## InAl3As4 [P-43m], Nb on Al's site, an ordered alloy
HSE06 hybrid DFT results
distance from the Nb atom to its nearest neighbour, As (charge +2): 2.47 Å
displacement of the Nb atom from the lattice site (charge +2): 0.03 Å
distance from the Nb atom to its nearest neighbour, As (charge +1): 2.52 Å
displacement of the Nb atom from the lattice site (charge +1): 0.01 Å
distance from the Nb atom to its nearest neighbour, As (charge 0): 2.55 Å
displacement of the Nb atom from the lattice site (charge 0): 0.01 Å

## ordered AlSb0.125As0.875 [F-43m], Nb-on-Al substitution, ordered-alloy host, Wyckoff position 16e, coordinated by 4 As atoms (mean bond length 2.48 Å)
DD-RSH-CAM results
distance from the Nb atom to its nearest neighbour, As (charge +1): 2.53 Å
displacement of the Nb atom from the lattice site (charge +1): 0.05 Å
distance from the Nb atom to its nearest neighbour, As (charge 0): 2.57 Å
displacement of the Nb atom from the lattice site (charge 0): 0.03 Å